First-principles data

We ran rev-vdW-DF2 on Ti(HBr)NBr adsorbed on N/Ti-terminated TiN(100) and found that its shortest bond from adsorbate Ti to surface N is 2.00 Å, its shortest bond from adsorbate Ti to surface Ti is 2.75 Å, its shortest bond from adsorbate Br to surface Ti is 2.82 Å, its shortest bond from adsorbate N to surface Ti is 1.89 Å, its longest Ti-Br bond length within the adsorbate is 2.60 Å and its Br-H bond length within the adsorbate is 1.54 Å.